## substitutional C on the Si site near the Al2O3/4H-SiC(0001) interface, 3.4 Å into the 4H-SiC from interface 1, the Si face, (0001), of 4H-SiC against Al2O3, at a site bonded to 4 C
HSE06 results
remark: one site in one model; this method missed its lab check
isotropic part of the C-13 hyperfine tensor on the atom with the most spin, charge state -1: 128.8 MHz

## Si vacancy near the SiO2/SiC (4H) interface on the polar faces, structure model 4, 1.3 Å into the 4H-SiC from interface 2, the C face, (000-1), of 4H-SiC against SiO2, at a site bonded to 4 C
HSE06 results
remark: one site in one model; the defect moves or rebonds away from this site; this method missed its lab check
isotropic part of the C-13 hyperfine tensor on the atom with the most spin, charge state -1: 129.0 MHz

## near-interface C_O after H addition in a stack of amorphous Al2O3 on (001)-oriented bixbyite In2O3, 6.2 Å into the bixbyite In2O3 from interface 1
HSE06 results
remark: one site in one model; this method missed its lab check
isotropic part of the C-13 hyperfine tensor on the atom with the most spin, charge state +4: 83.6 MHz

## C substituting for O, with H added, near the a-HfO2/a-InGa3Zn2O8 interface, 0.1 Å into the amorphous HfO2 from interface 1
HSE06 results
remark: one site in one model; its depth differs with its charge; this method missed its lab check
isotropic part of the C-13 hyperfine tensor on the atom with the most spin, charge state +4: 98.2 MHz